At the HSE06-D3(BJ)//r²SCAN+rVV10 level, gaseous InF(C2H5)2 (remark: only r2SCAN+rVV10 has a lab check's verdict) shows an E_dim per dimer (negative = bound) of -1.94 eV.
At the HSE06-D3(BJ)//r²SCAN+rVV10 level, gaseous Al(NMe2)3 (remark: only r2SCAN+rVV10 has a lab check's verdict) shows an E_dim per dimer (negative = bound) of -2.09 eV.
According to HSE06-D3(BJ)//r²SCAN+rVV10, gaseous GaF2Br (remark: only r2SCAN+rVV10 has a lab check's verdict) has an E_dim per dimer (negative = bound) of -1.63 eV.